compound & case & method & average lattice thermal conductivity at 600 K (PBEsol) [W/m-K] \\
\hline
scheelite-type barium tungsten oxide & temperature: 600 & Boltzmann equation in PBEsol & 1.22 \\